Simulation summary

When N on O's site near the interface of SiO2 on Si(001) (5.5 Å into the amorphous SiO2 from interface 2, at a site bonded to 2 Si) is calculated with hybrid DFT (HSE06) (remark: one site in one model; shallow levels aren't counted), the equilibrium trap charge state with EF at Ev of Si is 0.00 e and the stable charge state at the Si CBM is -1 e.

When gaseous W(vtms)(CO)4⁻ (doublet, rearranged, anion of: tetracarbonyl(vinyltrimethylsilane)tungsten) is calculated with ωB97X-D3(BJ), the smallest W–C separation is 1.957 Å.

When the reaction Al(CH3)2Cl* → Al(CH3)2* + Cl* on Al-terminated RuAl(100) precovered with 1.9 PF3 per nm² (1.07 nm² cell) is calculated with harmonic transition-state theory on r2SCAN+rVV10//rev-vdW-DF2 (remark: the same calculation in rev-vdW-DF2 missed its lab check on clean surfaces' barriers; may be too fast, as any rise to the separated fragments isn't counted), the log10 γ (reaction probability per gas-phase collision with the surface, no blocking by the layer, 300 °C) is 0.0.

When an In atom (bonded to 5 O at 2.00 to 2.33 Å) in amorphous indium gallium zinc oxide with an atomic ratio of In:Ga:Zn = 4:1:1 (defect-free, quenched sample 6) is calculated with r2SCAN with semicore states (remark: such values missed their lab check, which had only other elements; a learned potential made the glass), the QCC C_Q for In-115 is 286 MHz.

When a Ge dangling bond (backed by three Ge) near the interface of SiO2 on Ge(001) (1.1 Å into the Ge from interface 2, total charge +1, reaction: Ge-H → bare Ge + H in a nearby bond) is calculated with DFT (r2SCAN) (remark: one path at one site in one model; the products have a lower arrangement; a carrier stays in the bands, so the reacting atoms have another charge; not checked against measurements), the ETS − EFS is 0.56 eV and the reaction energy (negative = exothermic) is 1.32 eV.

When an O atom (bonded to 1 Ga and 3 Zn at 1.85 to 2.08 Å) in non-crystalline Ga-Zn oxide of metal composition Ga:Zn = 1:2 (defect-free, quenched sample 6) is calculated with LAK on r2SCAN geometries (remark: such values missed their lab check; a learned potential made the glass), the C_Q(¹⁷O) is -1.94 MHz.

When an isolated Ti adatom at the B-type step (triangular microfacet) on Cu(111) is calculated with DFT (PBEsol), the relative energy of the lower-edge step site (terrace = 0) is -0.955 eV.

We ran DFT (r2SCAN) on Ruᵢ diffusion in cubic yttrium(III) oxide in Ia3̄, cubic (path: the lowest for long-range travel, charge +1) (remark: a change of spin could lower the barrier; not checked against measurements) and found that its Em is 2.32 eV and its migration volume (positive if pressure raises the barrier) is 4.6 Å3.

When the band of the O-H stretch of weakly hydrogen-bonded OH bonded to Hf and Si (mixed with the O-H stretch of hydrogen-bonded OH bonded to Si; one mode per cell) at the reacting site after the step O-HfCl3* + glycol → O-HfCl2(OCH2CH2OH)* + HCl (earlier: HfCl4 binds at O-H and loses Cl as HCl) on α-cristobalite SiO₂(101) with a single-silanol density of 4.9 nm⁻² (1.6 nm² cell) is calculated with DFT (PBEsol) (remark: such values missed their lab check in r2SCAN+rVV10; another conformer than in r2SCAN+rVV10; the product may have lower forms), the ν̃_harm is 3583 1/cm.

We ran DFT (r2SCAN) on a Ga atom (bonded to 4 O; 3.57 Å from the defect) at an O vacancy holding one H (charge -1; as H on metal; the missing O was bonded to 2 In and 2 Zn; nearest metals Zn at 1.7 Å, Zn at 1.9 Å, In at 2.4 Å, Zn at 2.5 Å and Ga at 3.2 Å) in amorphous indium gallium zinc oxide with an atomic ratio of In:Ga:Zn = 3:1:1 (remark: not checked against measurements; a learned potential made the glass; it may ionize in a larger cell; metals trap two of the electrons, and in HSE06 such forms are almost never as stable as charge +1; includes a lasting rearrangement of the glass; without the cell's charged background, about 0.2 eV higher per unit of positive charge; with the core hole its sign may differ) and found that its initial-state Ga 1s core-level shift (CLS) from the mean Ga binding energy in the defect-free film is 0.03 eV and its defect-induced initial-state shift in the Ga 1s binding energy of the same atom is -0.08 eV.

When GaN(101̄0) terminated by one OH per top Ga and one H per top N, after OH→F substitution of 1.0 per nm² (0.99 nm² cell) is calculated with r2SCAN+rVV10, the number of back bonds broken in the simulation cell is 0.

We ran rev-vdW-DF2 on an adlayer of OH on Al/Cu-terminated η2-CuAl(001) (axes b < c < a) (1.23 nm² cell) (remark: not checked against measurements; the surface itself rearranges; at best metastable in rev-vdW-DF2; may be far too high, as forms that rebuild the surface were set aside) and found that its E_form per adsorbate (mean, 13.0 nm⁻², reference states H₂O(g), H₂(g)) is -1.22 eV.

We ran ωB97M-V//ωB97X-D3(BJ) on the reaction of ZrF₄ with SiHCl₃ to form Zr(SiCl₃)F₃ and HF in the gas phase (remark: not checked against measurements; DFT didn't confirm the whole path) and found that its singlet TS enthalpy at 298 K with respect to the isolated reactants (step 1 of 2) is 160.4 kJ/mol.

When a short-circuited TiN(111)/Al₀.₆₇Sc₀.₃₃N(0001)/TiN(111) capacitor with a wurtzite film and Ti-terminated electrodes (8 cation planes thick, ordered alloy with zigzag chains of the rarer cation, rock-salt TiN strained to fit the film, single domain, with 1/3 F added for each outermost cation at its top interface, polarized toward the top interface) is calculated with TASK on r2SCAN+rVV10 geometries (remark: the same calculation in HSE06 missed its lab check; the electrode is strained by up to 5.6%), the n-type SBH (polarization away from the interface) is 0.82 eV, the n-type SBH (polarization into the interface) is 1.60 eV, the hole Schottky barrier height with polarization pointing away from the interface is 3.13 eV and the EF − EV at the interface that the polarisation points towards is 2.35 eV.

When the vapor-phase exchange reaction [Hf(N(CH₃)₂)4] + SiH(CH₃)₃ → [HfH(N(CH₃)₂)3] + Si(CH₃)₃(N(CH₃)₂) is calculated with PW6B95-D3(BJ)//ωB97X-D3(BJ) (remark: not checked against measurements; the saddle lies below the separated products), the activation enthalpy ΔH‡ at 298 K for the singlet pathway from isolated reactants is 29.7 kJ/mol.

We ran r2SCAN ΔSCF on an O atom (neighbours Ga at 1.84 Å (which has 4 O), Ga at 1.88 Å (4 O), Ga at 2.00 Å (6 O)) in amorphous In-Ga oxide (In:Ga = 1:2) (defect-free, quenched sample 8) (remark: not checked against measurements; a learned potential made the glass) and found that its O 1s core-level binding energy shift relative to the O average in the defect-free film is 0.36 eV.